Calculated properties

Task: estimate the r2SCAN result for hexagonal Nb2V3Pt in No. 194.
Answer: CIE 1976 lightness 82, color coordinate a* -1, b* value 2 and C*_ab 3

Q: What does r2SCAN give for Ni2P in Pnma?
A: The CIE 1976 lightness is 76, the color coordinate a* is 0.00, the b* value is 5 and the C*_ab is 5.

Task: estimate the r2SCAN result for tetragonal LaAu2Ga2 in No. 139.
Answer: CIE 1976 lightness 81, color coordinate a* 1, b* value 7 and C*_ab 7

Task: estimate the r2SCAN result for cubic Sr2NiPtZn6 in No. 225.
Answer: CIE 1976 lightness 69, color coordinate a* 6, b* value -8 and C*_ab 10

Task: estimate the r2SCAN result for orthorhombic Zr4SiC2 in No. 63.
Answer: CIE 1976 lightness 72, color coordinate a* -1, b* value 0.00 and C*_ab 1

Q: What does r2SCAN give for tetragonal Fe2CoAlC in No. 123?
A: The CIE 1976 lightness is 70, the color coordinate a* is 2, the b* value is 1 and the C*_ab is 2.

Task: estimate the r2SCAN result for monoclinic Ba2AuIn2 in No. 12.
Answer: CIE 1976 lightness 71, color coordinate a* 2, b* value -1 and C*_ab 2

Q: What does r2SCAN give for tetragonal Ca2MgPd4Si3 in No. 115?
A: The CIE 1976 lightness is 84, the color coordinate a* is -3, the b* value is 15 and the C*_ab is 16.

Q: What does r2SCAN give for orthorhombic Ta6Nb5Rh in No. 71?
A: The CIE 1976 lightness is 81, the color coordinate a* is 2, the b* value is 4 and the C*_ab is 5.

Q: What does r2SCAN give for TiCrMnAl in F-43m?
A: The CIE 1976 lightness is 78, the color coordinate a* is 1, the b* value is 3 and the C*_ab is 3.

Task: estimate the r2SCAN result for tetragonal LaRhIrSnP in No. 129.
Answer: CIE 1976 lightness 75, color coordinate a* -1, b* value 6 and C*_ab 6

Task: estimate the r2SCAN result for YIr2Si in I41/amd.
Answer: CIE 1976 lightness 77, color coordinate a* 1, b* value -1 and C*_ab 2

Task: estimate the r2SCAN result for tetragonal Ba2NiPt3Sn4 in No. 115.
Answer: CIE 1976 lightness 80, color coordinate a* -1, b* value 11 and C*_ab 11

Task: estimate the r2SCAN result for tetragonal MnCu5Sn2 in No. 123.
Answer: CIE 1976 lightness 82, color coordinate a* -1, b* value 4 and C*_ab 4

Task: estimate the r2SCAN result for Au6Zn12Ga in R-3.
Answer: CIE 1976 lightness 88, color coordinate a* -1, b* value -1 and C*_ab 1

Q: What does r2SCAN give for monoclinic La2RuAgZn in No. 11?
A: The CIE 1976 lightness is 80, the color coordinate a* is 0.00, the b* value is 0.00 and the C*_ab is 0.00.